First-principles data

We ran r2SCAN on r2SCAN+rVV10 geometries on the reaction Ga-O + H2O → Ga-OH + H-O of one molecule with one Ga-O bond in vitreous InGaZnO4 (minimum over the sampled bonds of this type) (remark: barely checked against measurements; a learned potential made the glass; probably about 0.2 eV too low, to judge by coupled cluster on molecules; the search is unsure in glasses with a metal; the molecule may have easier ways to react; a higher saddle may lie on the way) and found that its TS energy (relative to the isolated molecule and bare glass) is -0.06 eV. We ran rev-vdW-DF2 on r2SCAN+rVV10 geometries on the reaction Si-O + HF → Si-F + H-O of one molecule with one Si-O bond in vitreous Y2Si2O7 (one typical bond, r = 1.64 Å, θ(Si–O–Si) = 134°, nearest neighbors of attacked Si: 4 O, of leaving O: 2 Si) (remark: barely checked against measurements; a learned potential made the glass; other bonds change too; probably about 0.2 eV too low, to judge by coupled cluster on molecules; the search is unsure in glasses with a metal; leaves out any barrier to the bond's final parting) and found that its TS energy (relative to the isolated molecule and bare glass) is 1.08 eV. We ran r2SCAN+rVV10 on the etch step (*O)3SiF + HCl(g) → (*O)2SiClF + *OH (HCl breaking the Si-O back bond) on α-cristobalite SiO2(101) with 4.9 NH2 per nm² (1.63 nm² cell) (remark: this method missed its lab check on barriers; the surface is metastable, as it has a lower form) and found that its E(TS) − E(separated reactants) is 1.03 eV and its reverse barrier is 0.41 eV. We ran r2SCAN on r2SCAN+rVV10 geometries on the reaction Si-O + HBr → Si-Br + H-O of one molecule with one Si-O bond in amorphous SiOCN with 11 at.% H (Si40O40N18C10H14 model) (r(Si–O) = 1.67 Å, θ(Si–O–Si) = 153°, one bond selected for low E_product, attacked Si CN = 3 (O) + 1 (C), leaving O CN = 2 (Si)) (remark: barely checked against measurements; the glass is a bond-switching model; probably about 0.2 eV too low, to judge by coupled cluster on molecules) and found that its TS energy (relative to the isolated molecule and bare glass) is 1.33 eV and its activation energy relative to the molecule's lowest-energy state next to the bond is 1.60 eV. We ran rev-vdW-DF2 on r2SCAN+rVV10 geometries on the reaction Si-Si + HCl → Si-Cl + H-Si of one molecule with one Si-Si bond in amorphous hydrogenated silicon-rich nitride (SiN:H) with 13 atomic percent hydrogen (simulation cell Si52N56H16) (minimum over the sampled bonds of this type) (remark: barely checked against measurements; the glass is a bond-switching model; probably about 0.2 eV too low, to judge by coupled cluster on molecules; the molecule may have easier ways to react; the attacked bond doesn't fully break; a higher saddle may lie on the way) and found that its TS energy (relative to the isolated molecule and bare glass) is 0.81 eV. We ran r2SCAN on r2SCAN+rVV10 geometries on the reaction Mg-O + NH3 → Mg-NH2 + H-O of one molecule with one Mg-O bond in vitreous CaMgSi2O6 (arithmetic mean across 3 typical bonds) (remark: barely checked against measurements; a learned potential made the glass; probably about 0.2 eV too low, to judge by coupled cluster on molecules; the search is unsure in glasses with a metal; many such bonds gave no path; at some sites the attacked bond doesn't fully break; at some sites the product is barely a minimum) and found that its TS energy (relative to the isolated molecule and bare glass) is 1.99 eV. When the reaction Si-C + HBr → Si-Br + H-C of one molecule with one Si-C bond in OSG (SiCOH) with a Si-CH2-Si to Si-O-Si ratio of 1:3 (Si32C16O48H32 cell) (minimum over the sampled bonds of this type) is calculated with rev-vdW-DF2 on r2SCAN+rVV10 geometries (remark: barely checked against measurements; the glass is a bond-switching model; probably about 0.2 eV too low, to judge by coupled cluster on molecules), the TS energy (relative to the isolated molecule and bare glass) is 0.90 eV. We ran r2SCAN+rVV10 on the reaction Al-O + H2 → Al-H + H-O of one molecule with one Al-O bond in vitreous Al3O3N (one site chosen for a low TS energy: bond length 1.74 Å, Al under attack bound to 3 O and 1 N, departing O bound to 3 Al at 117° and 126° from the bond) (remark: barely checked against measurements; a learned potential made the glass; probably about 0.2 eV too low, to judge by coupled cluster on molecules; the search is unsure in glasses with a metal; the attacked bond doesn't fully break) and found that its TS energy (relative to the isolated molecule and bare glass) is 1.30 eV and its activation energy relative to the molecule's lowest-energy state next to the bond is 0.71 eV. When the reaction Si-C + HCl → Si-Cl + H-C of one molecule with one Si-C bond in amorphous SiC:H with a hydrogen content of 42 at.% (simulation cell Si40C44H60) (for cleavage of one typical Si–C bond of length 1.88 Å, Si center bound to 4 C, departing C bound to 2 H and 2 Si, angles at C of 107°, 108° and 111° to the bond) is calculated with PBE0-D3(BJ) on r2SCAN+rVV10 geometries (remark: barely checked against measurements; the glass is a bond-switching model; probably about 0.2 eV too low, to judge by coupled cluster on molecules), the TS energy (relative to the isolated molecule and bare glass) is 2.08 eV and the activation energy relative to the molecule's lowest-energy state next to the bond is 2.42 eV. We ran rev-vdW-DF2//r2SCAN+rVV10 on the etch step (*N)(*O)2Si(NH2) + HCl(g) → (*O)2SiCl(NH2) + *NH (HCl breaking the Si-N back bond) on amorphous Si2N2O with 1.7 NH2, 3.4 OH and 3.4 NH per nm² (at the Si that starts bonded to O at 1.63, O at 1.64, N at 1.71 and N at 1.72 Å, whose 1.72 Å bond breaks, 1.18 nm² cell) (remark: r2SCAN+rVV10 missed its lab check on barriers; its edge-sharing tetrahedra may be unusually reactive; one patch of a glass that a learned potential made; one site of one small amorphous model; the surface is metastable, as it has a lower form) and found that its E(TS) − E(separated reactants) is 0.53 eV and its activation energy Ea of the reverse reaction from an intermediate is 0.74 eV. When the reaction La-O + H2O → La-OH + H-O of one molecule with one La-O bond in vitreous La2O3 (one reaction site selected for a low transition state, bond length 2.45 Å, 6 O on the attacked La, 4 La on the leaving O, angles to that bond at O of 91°, 102° and 152°) is calculated with PBE0-D3(BJ) on r2SCAN+rVV10 geometries (remark: barely checked against measurements; a learned potential made the glass; other bonds change too; probably about 0.2 eV too low, to judge by coupled cluster on molecules; the search is unsure in glasses with a metal; the attacked bond doesn't fully break), the TS energy (relative to the isolated molecule and bare glass) is -1.41 eV. When the reaction Ti-O + CH3OH → Ti-OCH3 + H-O of one molecule with one Ti-O bond in amorphous TiO2 (at one 1.84 Å bond picked for a low transition state, with the attacked Ti bonded to 6 O, and the leaving O to 2 Ti at an angle of 101° to the bond) is calculated with PBE0-D3(BJ) on r2SCAN+rVV10 geometries (remark: barely checked against measurements; a learned potential made the glass; other bonds change too; probably about 0.2 eV too low, to judge by coupled cluster on molecules; the search is unsure in glasses with a metal; includes a lasting rearrangement of the glass), the TS energy (relative to the isolated molecule and bare glass) is 0.19 eV.